We ran r2SCAN meta-GGA on the CrIr3(112) surface in I4/mmm, No. 139 (remark: on (112), nearest to Cr and Ir) and found that its H2O dissociation barrier relative to the adsorbed molecule at the r2SCAN level is 0.65 eV, its dissociative chemisorption energy of H2O with fragments on neighbouring sites at the r²SCAN level is -0.78 eV and its r2SCAN transition-state energy for H2O dissociation is -0.17 eV.
When the CrB-type scandium monosilicide(010) surface is calculated with r2SCAN meta-GGA (remark: on (010), O next to Sc, H to Sc and Si), the H2O dissociation barrier relative to the adsorbed molecule at the r2SCAN level is 0.55 eV, the r2SCAN transition-state energy for H2O dissociation is -0.26 eV and the dissociative chemisorption energy of H2O with fragments on neighbouring sites at the r²SCAN level is -1.38 eV.
We ran r2SCAN meta-GGA on the Ru3Pt2(0001) surface in R-3m, No. 166 (remark: on the first side of (0001), next to Pt) and found that its H2O dissociation barrier relative to the adsorbed molecule at the r2SCAN level is 1.00 eV, its r2SCAN activation energy for H2O dissociation from the gas phase is 0.74 eV, its dissociative chemisorption energy of H2O with fragments on neighbouring sites at the r²SCAN level is 0.55 eV and its r2SCAN transition-state energy for H2O dissociation is 0.74 eV.
When the ScTi3N4(201) surface in Cmmm, No. 65 is calculated with r2SCAN meta-GGA (remark: on (201), O next to Sc, H to N and Sc), the H2O dissociation barrier relative to the adsorbed molecule at the r2SCAN level is 0.21 eV and the r2SCAN transition-state energy for H2O dissociation is -0.49 eV.
We ran r2SCAN meta-GGA on the Ni3Cu2(100) surface in C2/m, No. 12 (remark: on the NiCu side of (100), next to Ni) and found that its H2O dissociation barrier relative to the adsorbed molecule at the r2SCAN level is 0.55 eV, its r2SCAN transition-state energy for H2O dissociation is -0.02 eV and its dissociative chemisorption energy of H2O with fragments on neighbouring sites at the r²SCAN level is -1.05 eV.
We ran r2SCAN meta-GGA on the Ni26Pt5AuGe29Si2B(011) surface in Pm, No. 6 (remark: on the Ge7B side of (011), O next to B, H to Pt) and found that its H2O dissociation barrier relative to the adsorbed molecule at the r2SCAN level is 0.26 eV and its r2SCAN transition-state energy for H2O dissociation is -0.3 eV.